First-principles data

crystal & space group & method & atomic volume [Å3/atom] \\
\hline
D03 Fe3Co & Fm-3m & PBE & 11.5 \\